First-principles data

compound, symmetry, method, remark, log-log slope of magnetic moment versus volume, inverse volume compressibility [GPa]
Rh3Mn2Ge, #164, DFT (r2SCAN), -, 0.31, 195
Ti6Mn5In, Immm, DFT (r2SCAN), -, 1.88, 76.8
Al10Cr, #227, DFT (r2SCAN), -, 5.61, 87.0
SnVRh2, #139, DFT (r2SCAN), -, 1.42, 190
Pt3Ni2, #2, DFT (r2SCAN), -, 0.59, 226
Sc6GaSb2, P-62m, DFT (r2SCAN), -, 0.28, 75.2
ZrSc2Ba3O9, #164, DFT (r2SCAN), -, 0.33, 136
Mg6ScY5, #65, DFT (r2SCAN), -, 5.89, 44.1
ZrScY, #12, DFT (r2SCAN), -, 2.46, 52.8
BaSrNbO4, I4mm, DFT (r2SCAN), -, 0.28, 130
ScZrFeNi, P4mm, DFT (r2SCAN), -, 4.08, 107
Ag6CoF12, P-1, r2SCAN+U, -, 0.10, 65.1
SnFeNi2O6, #146, r2SCAN+U, -, 0.37, 194
IrLaO5, #2, DFT (r2SCAN), -, 0.01, 61.6
Sn2VNb5, #115, DFT (r2SCAN), -, 2.80, 160
Zn2Ir4Sr3, #12, DFT (r2SCAN), -, 3.92, 85.6
SnInLa2, #38, DFT (r2SCAN), -, 0.12, 54.3
FeSr3Sb2O9, #12, r2SCAN+U, -, 0.13, 145
Rh6MnV, #123, DFT (r2SCAN), -, 0.69, 244
Sr5Si2Sb, I4/mcm, DFT (r2SCAN), -, -0.11, 35.1
La16Ni8O33, I-4, r2SCAN+U, -, 0.11, 130
Zn2Pt3Ni, #123, DFT (r2SCAN), -, 1.12, 202
6H-BaRuO3, P63/mmc, DFT (r2SCAN), -, 0.06, 147
Fe4ScGe2, #136, DFT (r2SCAN), -, 1.15, 109
Bi3Ga3Y10, #189, DFT (r2SCAN), -, 5.12, 62.3
NiSm3Si2, #62, DFT (r2SCAN), 4f moments left out, 0.08, 74.6
MgY5, #8, DFT (r2SCAN), -, 0.66, 39.7
W3VSe8, #187, r2SCAN+rVV10, -, 0.51, 34.9
MnRhGe, P-62m, DFT (r2SCAN), -, 0.32, 159
Nb2Co3Ga, P63/mmc, DFT (r2SCAN), -, 0.93, 187
Ti5CoSn3, P63/mcm, DFT (r2SCAN), -, 1.89, 121
CoCeC2, #9, DFT (r2SCAN), -, 2.64, 148